Calculated properties

An O atom (bonded to 2 In, 1 Ga and 1 Zn; 3.37 Å from the defect) at an O vacancy holding two H (charge +2; as one H on metal and a hydroxyl; the missing O was bonded to 2 In and 2 Zn; nearest metals Zn at 1.8 Å, In at 2.1 Å, In at 2.4 Å, Zn at 3.0 Å and Ga at 3.4 Å) in amorphous 1:1:2 indium-gallium-zinc oxide was studied in r²SCAN (remark: not checked against measurements; a learned potential made the glass; without the cell's charged background, about 0.2 eV higher per unit of positive charge; with the core hole its sign may differ), where its initial-state ΔBE(O 1s) vs. the O mean in the defect-free film equals 0.95 eV and its initial-state contribution to the O 1s binding energy shift, referenced to the same atom with no defect present equals 0.11 eV.
Within r2SCAN+rVV10, perovskite SrTiO3 with 1 Al for Ti and 1 Nb for Ti in 8 formula units (lowest arrangement found, stress-free, space group Pm) (remark: not checked against measurements) is found to have a Ti-site ECoN of 5.9, a maximum atomic displacement of Ti relative to its ideal position of 0.08 Å, a ⟨Nb–X⟩ bond length of 1.972 Å, a shortest nearest-neighbour bond length at Nb sites of 1.963 Å, a Nb-site ECoN of 6 and a maximum atomic displacement of Nb relative to its ideal position of 0.01 Å.
Within ωB97M-V//ωB97X-D3(BJ), gaseous TiCpBr⁻ (anion of: bromo(cyclopentadienyl)titanium) (remark: a ground state's spin is unsure) is found to have a 2S+1 (ground state) of 4.
Within ωB97M-V/SMD//B3LYP-D4, the aqueous cleavage of the Si-H bond of Si(GeH3)2F-H (a cluster model of SiGe) by water (3 further explicit waters, in pure water, associative path) (remark: this method missed its lab check; the change with temperature is unreliable) is found to have a Gibbs free energy barrier at 80 °C (largest rise from the reactants or any preceding minimum) of 88.5 kJ/mol, a log₁₀(k_TST/s⁻¹) per bond (pure H₂O, 80 °C) of -0.2, a Gibbs free energy barrier at 160 °C (largest rise from the reactants or any preceding minimum) of 101.4 kJ/mol and a log₁₀(k_TST/s⁻¹) per bond (pure H₂O, 160 °C) of 0.7.
Within RPBE at r2SCAN's lattice, Be on Al's site next to C on N's site in wurtzite AlN [P63mc] (charge 0, C3v symmetry, atom: the defect's C, with 3 Al as neighbours) is found to have a largest wavenumber from the one-atom partial Hessian (rest of the lattice frozen) of 719 cm-1.
Ta on Cu's site in amorphous Cu50Ta50 (mean over sites) was studied in PBEsol on r2SCAN geometries (remark: the same calculation in r2SCAN missed its lab check; a learned potential made the glass; only 1 site gave a value; sites were chosen for an easy hop of the host's atom), where its E_a(vacancy hop) − E_a(Cu self-hop), from barrier difference minus vacancy binding equals -0.29 eV.
A H interstitial defect neighboring a B-for-Si substitution (H_i–B_Si) in low quartz (silica) (charge +1, spin 1/2, about C1 symmetry, nucleus: Si with 4 O at 1.60 to 1.65 Å, 3.39 Å from the atom with the most spin) was studied in HSE (remark: HSE06, which gave the structure, may spread the hole too far; the isotropic part lacks core polarization), where its Si-29 contact hyperfine constant equals 10.5 MHz and its anisotropic ²⁹Si hyperfine constant b (A∥ = a + 2b) equals -0.47 MHz.
Within r²SCAN, an O atom (bonded to 1 Ga and 3 Zn; 3.09 Å from the defect) at an O vacancy holding one H (charge -1; as H on metal; the missing O was bonded to 2 In and 2 Zn; nearest metals Zn at 2.0 Å, In at 2.1 Å, In at 2.3 Å, Zn at 2.4 Å and Ga at 2.7 Å) in amorphous 2:1:2 indium-gallium-zinc oxide (remark: not checked against measurements; a learned potential made the glass; it may ionize in a larger cell; metals trap two of the electrons, and in HSE06 such forms are almost never as stable as charge +1; without the cell's charged background, about 0.2 eV higher per unit of positive charge; with the core hole its sign may differ) is found to have an initial-state ΔBE(O 1s) vs. the O mean in the defect-free film of -0.24 eV and an initial-state contribution to the O 1s binding energy shift, referenced to the same atom with no defect present of -0.09 eV.
Within optB88-vdW//rev-vdW-DF2, the elementary step Mo(PF3)3* + * → Mo(PF3)2* + PF3* on tetragonal MoSi2(112) with Si termination (remark: this method puts whole depositions too far uphill) is found to have a Δ_rE for separately adsorbed species of 0.21 eV.
aqueous-phase scission of the silicon–oxygen bond in Si(OH)3-OSi(OH)3 (a molecular model for SiO2) by the OH⁻ ion (2 additional explicit H₂O, etchant at 1 mol L⁻¹, associative reaction path) was studied in LC-ωPBE-D3(BJ)/SMD//B3LYP-D4 (remark: this method missed its lab check; the change with temperature is unreliable), where its base-10 logarithm of the per-bond Eyring rate in s⁻¹ at 80 °C and an etchant concentration of 1 mol L⁻¹ equals 6.3.
the first transition state in the aqueous cleavage of the Si-N bond of Si(NHSiH3)3-NH2 (a cluster model of silicon nitride) by H3PO4 with H3O⁺ (3 further explicit waters, etchant at 1 mol/L, its parts already together, associative path; at this point: Si-O forms) was studied in ωB97M-V/SMD//B3LYP-D4, where its Si–N(leaving group) Wiberg bond index equals 0.52, its q_IAO(central Si) equals 1.73 e, its IAO partial charge of the leaving nitrogen atom equals -0.76 e and its Wiberg bond index of the forming Si–O bond equals 0.17.
gaseous Mg(NH2)(OiPr) (name: amido(isopropoxo)magnesium) was studied in B2GP-PLYP-D3(BJ)//ωB97X-D3(BJ) (remark: not checked against measurements), where its IE_v equals 8.83 eV, its AIE equals 8.57 eV, its adiabatic electron affinity (EA_a) equals 0.31 eV and its anion vertical detachment energy equals 0.94 eV.
A Ni substitutional (Ni_Si) in diamond cubic silicon [Fd-3m] (charge -1, spin 1/2, about Cs symmetry, nucleus: Si with 1 Ni at 2.27 Å and 3 Si at 2.35 to 2.39 Å, 2.27 Å from the atom with the most spin, mean of 2 alike) was studied in DD-PBE0 on HSE06 geometries (remark: not the lowest state that a search found; the ground state is unsure), where its Voronoi atomic spin population ρ equals 0.117 electrons.
An O-for-C substitution (O_C) in 4H-silicon carbide (4H polytype, charge +1, spin 1/2, on the hexagonal site of C, about Cs symmetry, nucleus: C with 4 Si at 1.88 to 1.90 Å, 4.59 Å from the atom with the most spin, mean of 2 alike) was studied in DD-PBE0 on HSE06 geometries, where its isotropic ¹³C hyperfine coupling constant equals 18.8 MHz, its b(¹³C) (where A∥ = a + 2b) equals 0.97 MHz and its Voronoi atomic spin population ρ equals 0.012 electrons.
Within DD-r2SCAN, a F-for-O substitution (F_O) in orthorhombic hafnium oxide (HfO2) [Pca21] (O site with Hf coordination number 3 and average bond distance 2.10 Å, supercell moment 1 μB for charge 0, 0 μB for charge -1, metastable atomic arrangement for charge 0) (remark: one charge is never the lowest (negative U); such values missed their lab check) is found to have a vertical optical ionization energy, electron to the conduction band, initial charge state -1 of 2.43 eV and a vertical photoluminescence energy for hole capture at charge -1 of 4.44 eV.
The reaction Ge2H6(g) → GeH3* + GeH3* (dissociative adsorption) at the two atoms of one dimer (bare Ge and bare Ge) on H-precovered Si0.75Ge0.25(001)-(2×1), reaction site excepted, under −1.0% epitaxial strain to match Si (surface supercell of 2.36 nm²) was studied in transition-state theory on HSE06-D3(BJ)//r2SCAN+rVV10 (remark: r2SCAN+rVV10 missed its lab check on barriers; one random arrangement of the alloy), where its log10 k_ads→TS (k in s⁻¹) at 800 °C equals 8.4 and its log10 k_ads→TS (k in s⁻¹) at 1000 °C equals 9.0.
Hf(NO3)4 adsorbed on amorphous Ta2O5 with 4.7 OH per nm² (1.27 nm² cell) was studied in rev-vdW-DF2//r2SCAN+rVV10 (remark: not checked against measurements; one patch of a glass that a learned potential made; the slab has a lower form), where its non-dissociative adsorption energy (negative if bound) equals -2.03 eV.
the aqueous conversion of [Cu(C2H2N3)(H2O)5]⁺ (octahedral, doublet, ligand bound by 1 ring N) to [Cu(C2H2N3)(H2O)4]⁺ (square pyramidal, doublet, ligand bound by 1 ring N) (balanced by liquid water; ligand, in any protonation state: 1,2,4-triazole) was studied in LC-ωPBE-D3(BJ)/SMD//B3LYP-D4 with no outer waters (remark: not checked against measurements), where its standard Gibbs free energy change at 25 °C equals -4.0 kJ/mol.
Within r2SCAN+rVV10, Mo substituting for Nb at a (11-20)-oriented 180° domain wall in R3c LiNbO3 (Y domain wall, defect in charge state +1 at fractional (0.5, 0.5, 0.5) of the non-polar rhombohedral parent cell, 82 Å² of wall area per defect) (remark: not checked against measurements; uncorrected for its images' field, which can attract the wall) is found to have a binding energy between defect and domain wall, E_b > 0 for attraction of 0.027 eV and an abs(E_domain 1 − E_domain 2) of the defect of 0.001 eV.
tetragonal (P42/nmc) HfO2 with Y on 12.5% of the cation sites and compensating vacancies on 3.12% of the O sites (clamped to the polar phase's (111) plane at +2% biaxial strain, in its own lowest orientation, one quasi-random Hf28Y4O62 cell) was studied in r2SCAN+rVV10 (remark: the tetragonal cell is distorted, and is tetragonal only on average), where its effective coordination of Y atoms equals 7.7, its mean interatomic distance from Y to its bonded neighbors equals 2.354 Å, its effective coordination of Hf atoms equals 6.5, its mean interatomic distance from Hf to its bonded neighbors equals 2.136 Å, its effective coordination of O atoms equals 3.4 and its mean interatomic distance from O to its bonded neighbors equals 2.157 Å.
the reaction Al(N(CH3)2)(EtCp)* → Al(EtCp)* + N(CH3)2* on Al/Co-terminated CoAl(110) was studied in r2SCAN+rVV10//rev-vdW-DF2 (remark: this method puts whole depositions too far uphill; the slab's lower magnetic state isn't used), where its Δ_rE for separately adsorbed species equals 0.14 eV.
Within r2SCAN+rVV10, tetrakis(tert-butoxo)hafnium adsorbed on a full inhibitor layer of trimethoxy(propyl)silane (bound by Si(nPr)(OMe)3 → SiC5H13O2* + CH2O* + ½ H2; 2.0 per nm²), less one molecule per cell, on clean tungsten (110) surface (supercell area of 1.48 nm²) (remark: not checked against measurements; the reference layer relaxed to a lower form) is found to have a non-dissociative adsorption energy (negative if bound) of -1.29 eV.
Within binary-encounter-Bethe (BEB) theory on Hartree-Fock orbitals with an ωB97M-V threshold, gaseous AlH(OiPr) (name: hydrido(isopropoxo)aluminium) (remark: not checked against measurements) is found to have an electron-impact TICS at 8 eV of 0.104 Å², an electron-impact TICS at 10 eV of 0.528 Å², an electron-impact TICS at 12 eV of 0.903 Å², an electron-impact TICS at 15 eV of 2.09 Å², an electron-impact TICS at 20 eV of 4.92 Å² and an electron-impact TICS at 30 eV of 8.98 Å².
Migration of the H interstitial in fcc nickel (path: the lowest for long-range travel) was studied in RPBE, where its barrier height for migration equals 0.38 eV.
Within r²SCAN, a Zn-for-Ga substitution neighboring a B-for-Ga substitution (Zn_Ga–B_Ga) in wurtzite gallium nitride [P63mc] (charge -1, C1 symmetry, local vibrational mode: the 2nd highest of 8) (remark: may lie within the host's longitudinal optical band) is found to have a change in harmonic wavenumber when the defect's boron-11 atom is replaced by boron-10 of 11.8 cm-1.
Within PBEsol on r2SCAN geometries, Co solute atom at an Sc lattice site, coherent TB on (111), in cubic scandium trialuminide (Al3Sc) [Pm-3m] (remark: not checked against measurements; the reference site may not be converged; the guest's magnetic state differs between sites; a lower structure may be missing; this method finds another magnetic state) is found to have an E_seg at the site nearest the fault plane, negative for binding of -0.073 eV and a ΔE_seg (most favorable site near the fault, negative = segregation favored) of -0.239 eV.
An O atom (bonded to 1 In and 2 Ga; 2.99 Å from the defect) at an O vacancy (charge +2; the missing O was bonded to 1 Ga and 3 Zn; nearest metals Zn at 2.1 Å, Zn at 2.6 Å, Zn at 2.7 Å, Ga at 2.9 Å and In at 3.5 Å) in InGaZnO4 in the amorphous state was studied in r²SCAN (remark: not checked against measurements; a learned potential made the glass; without the cell's charged background, about 0.2 eV higher per unit of positive charge; with the core hole its sign may differ), where its initial-state ΔBE(O 1s) vs. the O mean in the defect-free film equals -0.16 eV and its initial-state contribution to the O 1s binding energy shift, referenced to the same atom with no defect present equals 0.13 eV.
A Cu substitutional (Cu_C) in diamond (carbon) (charge +1, spin 1, about C3v symmetry, nucleus: C with 4 C at 1.54 to 1.56 Å, 2.95 Å from the atom with the most spin, mean of 3 alike) was studied in r2SCAN on HSE06 geometries, where its Voronoi atomic spin population ρ equals 0.012 electrons.
Within r²SCAN, crystalline InP (F-43m) containing 6.25 Mg_In impurities per hundred In sites (1.2×10²¹ cm⁻³) (regular array of uncharged dopant atoms, r2SCAN+rVV10-optimized cell of the undoped host, spin-orbit effects omitted) (remark: the same calculation in HSE06 missed its lab check) is found to have a computed host band gap change from the same number of free holes alone (jellium countercharge, no dopant atoms) of 0.024 eV, an absorption-edge upshift ΔE (undoped host + jellium, same hole concentration p) of 0.541 eV, a hole effective mass from the plasma frequency (undoped host in jellium, same p) of 0.547 m0 and an unscreened plasmon energy of the undoped host at matched hole density in a homogeneous neutralizing background of 1.76 eV.
OH* on Co/Si-terminated CoSi2(110) (A = 1.21 nm²) was studied in rev-vdW-DF2 (remark: not checked against measurements), where its average formation energy per adsorbate at a coverage of 0.8 nm⁻², relative to gas-phase H2O and H2 equals -1.02 eV, its average formation energy per adsorbate at a coverage of 3.3 nm⁻², relative to gas-phase H2O and H2 equals -0.96 eV, its average formation energy per adsorbate at a coverage of 8.2 nm⁻², relative to gas-phase H2O and H2 equals -0.91 eV and its average formation energy per adsorbate at a coverage of 13.2 nm⁻², relative to gas-phase H2O and H2 equals -0.84 eV.
an O vacancy near the interface of amorphous Al2O3 on bixbyite In2O3(001) (at a depth of 0.1 Å in amorphous Al2O3 from interface 1, with 2 Al and 2 In nearest neighbors) was studied in TASK (remark: one site in one model; a nearby site is lower; a lower state of another sort isn't counted; includes a wider rearrangement of the stack; not converged with the cell's size; a lower structure may be missing; the same calculation in HSE06 missed its lab check), where its effective electron correlation energy, U_eff, of the defect in charge state +1 equals -0.27 eV.
Within r2SCAN+rVV10//rev-vdW-DF2, the CH3CH_ads → CH2CH_ads + H_ads step on the Ru/Si-terminated surface of CsCl-type RuSi(110) (remark: not checked against measurements) is found to have a Δ_rE for separately adsorbed species of -0.20 eV.